{"formula": "orthorhombic Cu2SnGeO6", "sg": "Pmm2", "case": "-0.5% isotropic strain within the (001) plane", "xc": "rev-vdW-DF2", "volume [Å³/atom]": 12.2}
{"formula": "Sr2Zn3Ga4Si", "sg": "P-4m2", "xc": "AM05", "calculated band gap [eV]": 0.00}
{"formula": "LuNi2 Laves phase", "sg": "Fd-3m", "xc": "r²SCAN", "frequency of the lowest Γ-point optical mode (negative values denote imaginary frequencies) [1/cm]": 117.0}
{"formula": "ScS2", "sg": "C2/m", "xc": "r²SCAN", "volume [Å³/atom]": 19.7}
{"formula": "triclinic Sr2Se3", "sg": "P-1", "xc": "HSE", "volume [Å³/atom]": 30.1}
{"formula": "orthorhombic GaVSe4", "sg": "Pnc2", "xc": "GGA-PBEsol", "Debye temperature from elastic constants [K]": 278.2}
{"formula": "rhombohedral La4MgIn3", "sg": "R-3m", "xc": "HSE", "heat of formation [eV atom⁻¹]": -0.55}
{"formula": "orthorhombic Cr3Cu", "sg": "Cmmm", "xc": "rev-vdW-DF2", "calculated band gap [eV]": 0.00}